Within DFT-LDA, Sc2Si4O11 in P-1 is found to have an average electron effective mass of 1.63 mₑ.
Within r2SCAN0, Sc2Se3 in C2/m, monoclinic is found to have a computed E_gap of 2.4 eV. In the lab, Sc2Se3 (Fddd) shows a band gap of 2.13 eV.